DFT results

Task: estimate the DFT-r2SCAN result for SnGe2Te2Se (P1, No. 1) (remark: doubtful: it includes the strain energy of another functional's geometry).
Answer: formation energy from the elements -0.1 eV per atom

Q: What does PET-OMAD-S+D3(BJ) (machine-learned potential) give for Cu3TaSeS3 (R3m, No. 160)?
A: The formation energy from the elements is -0.6 eV per atom.

Q: What does SevenNet-l3i5+D3(BJ) (machine-learned potential) give for a sheet of Hf3ZrN4Cl4 (Cm) (1 layer)?
A: The formation energy from the elements is -2.0 eV per atom.

Task: estimate the MACE-MPA-0 (machine-learned potential) result for HfVN2 (P-6m2, No. 187).
Answer: formation energy from the elements -1.3 eV per atom

Q: What does DFT-PBEsol give for Bi2TaNbO8 (Pm, No. 6)?
A: The formation energy from the elements is -2.1 eV per atom.

Q: What does SevenNet-l3i5 (machine-learned potential) give for BaSrNb2O6 (Fm-3m, No. 225)?
A: The formation energy from the elements is -2.8 eV per atom.

Q: What does DFT-PBEsol give for an atomically thin sheet of HfPtS4 (P2/m, No. 10) (1L nanosheet) (remark: doubtful: it includes the strain energy of another functional's geometry)?
A: The formation energy from the elements is -0.9 eV per atom.

Task: estimate the DFT-PBEsol result for HfZrTi4N6 (C2/m).
Answer: formation energy from the elements -1.9 eV per atom

Task: estimate the DFT (LDA) result for InGaAl2N4 (P3m1, No. 156) (remark: doubtful: it includes the strain energy of another functional's geometry).
Answer: formation energy from the elements -1.0 eV per atom

Q: What does DFT-PBEsol give for ordered GaP0.4As0.6 (R3m, No. 160)?
A: The formation energy from the elements is -0.3 eV per atom.

Task: estimate the DFT-r2SCAN result for Ge2Sn (P-3m1, No. 164) (remark: doubtful: it includes the strain energy of another functional's geometry).
Answer: formation energy from the elements 0.0 eV per atom

Task: estimate the DFT (LDA) result for ordered Ga0.6Al0.4N (Cm, No. 8) (remark: doubtful: it includes the strain energy of another functional's geometry).
Answer: formation energy from the elements -1.1 eV per atom